Calculated properties

Within r2SCAN meta-GGA, substitutional Pb on the Sn site (Pb_Sn) (next to 4 Si) in ordered Sn0.375Ge0.375Si0.25 (space group Pmm2, orthorhombic) (1 in 12) is found to have an a-axis lattice constant of 4.193 Å, a lattice constant b of 4.232 Å, a lattice parameter c of 11.99 Å, a ⟨d_NN⟩ (dopant site, 4-fold coordination) of 2.650 Å and a change in average atomic volume of 0.551 %.
scandium indium sulfide (Sc2InS) (space group R-3m, rhombohedral) was studied in MACE-MPA-0 (machine-learned potential), where its elastic stiffness constant C44 equals 56.20 GPa, its Poisson's ratio from the Hill-averaged bulk and shear moduli equals 0.265, its polycrystalline longitudinal sound velocity equals 5.336 km s⁻¹, its polycrystalline shear wave velocity equals 3.018 km s⁻¹ and its Θ_D (elastic) equals 361.8 K.
Within PET-OMat-S (machine-learned potential), Ni6Zn8Ga intermetallic (space group R-3, rhombohedral) (remark: without LO-TO splitting) is found to have an ω_max(Γ) of 269 cm⁻¹.
Co3Cu2Al2 intermetallic (space group R3m, rhombohedral) was studied in optB88-vdW, where its DOS near E_F (about ±0.4 eV) equals 0.850 states/eV per atom, its spin polarization near E_F equals -46.70 % and its largest on-site spin moment equals 1.639 Bohr magnetons.